{"compound": "4H-SiC", "space_group": "P63mc, hexagonal", "system": "H–C defect pair (H(i)–C(Si)), 4H polytype, charge 0, spin 1/2, on the hexagonal site of Si, about Cs symmetry, nucleus: C with 1 C at 1.57 Å and 3 Si at 1.91 to 2.00 Å, 1.57 Å from the atom with the most spin", "method": "r2SCAN on HSE06 geometries", "remark": "in a test radical the isotropic part was over 25% off the all-electron value", "A_iso(¹³C) [MHz]": -19.3, "¹³C anisotropic hyperfine parameter b (A∥ = a + 2b) [MHz]": -0.35}